Computed values

compound & symmetry & system & method & result \\
\hline
Zr$_{37}$N$_{38}$ & R$\bar{3}$ & O as a dilute alloying solute & DFT (r2SCAN) & solution energy of O on the N site -2.96 eV; ΔH$_{sol}$(O on N site) at saturation 1.26 eV; change in supercell volume on replacing one nitrogen atom with oxygen -0.2 Å^3 \\
Zr$_{2}$InLiS$_{6}$ & I4$_{1}$/amd & - & hybrid DFT (HSE06) & theoretical band gap 2.0 eV \\
Mg$_{2}$RbCs$_{2}$Cl$_{7}$ & I4/mmm & - & hybrid DFT (HSE06) & theoretical band gap 6.1 eV \\
In$_{7}$AuY$_{8}$O$_{24}$ & P$\bar{1}$ & (011) surface plane & DFT (r2SCAN) & surface energy 1.2 J/m^2 \\
TiHf$_{6}$N$_{8}$ & P6$_{3}$mc & - & DFT (r2SCAN) & heat of formation -1.8 eV/atom \\
CdCa$_{3}$S$_{4}$ & Pm$\bar{3}$m & - & r²SCAN+rVV10 & theoretical band gap 0.8 eV \\
gallium tantalate (GaTaO$_{4}$) & I4$_{1}$md & - & DFT (r2SCAN) & bulk modulus B 233 GPa \\
InNaK$_{2}$Sb$_{2}$ & Ibam & point defect H$_\text{i}$ & the study of a defect (r²SCAN, against HSE06's band edges) & defect formation energy for a midgap Fermi level, minimized over the allowed atomic chemical potentials 1.39 eV \\